We ran DFT (r2SCAN) on orthorhombic LaZn5Ga2 (Immm) and found that its lattice parameter a is 4.099 Å, its cell parameter along the b axis is 7.092 Å, its unit cell dimension c is 9.800 Å, its crystal density is 7.054 g/cm3, its mean nearest-neighbour distance is 2.579 Å and its separation of the closest pair of atoms is 2.468 Å.